Within r²SCAN, Zn<sub>2</sub>SnO<sub>4</sub> (P<sub>4122</sub>) with 3.12% of the Zn atoms replaced by Ti (7.7×10²⁰ cm⁻³) (periodic array of neutral dopants, site beside 6 O, at the undoped r2SCAN lattice, no spin-orbit coupling) (remark: not checked against measurements) is found to have a CBM weight on Ti of 0.6 % and a CB edge exchange splitting (minority spin minus majority spin) of 0.008 eV.